Calculated properties

## clean Rh(111) surface, surface Rh atom (bonded to 9 Rh, and to Cl and Mo of the adsorbate; 0.2 Å above the adsorbate-free surface's top heavy atom; one of 2 alike) beside the adsorbed product of the step MoCl5 → MoCl4* + Cl*, surface coverage 1.01 nm⁻²
r2SCAN ΔSCF on r2SCAN+rVV10 geometries results
remark: its lab check passed, but had no case like this; the product may have lower forms
Rh 3d5/2 core-level binding energy (CLBE, Fermi-level reference, aligned to one measured peak): 306.97 eV
ΔBE(Rh 3d5/2) vs. the substrate peak: -0.25 eV
Rh 3d5/2 BE shift from the substrate line (initial-state part only): -0.32 eV
core-hole screening contribution to the Rh 3d5/2 BE shift relative to the substrate signal: 0.07 eV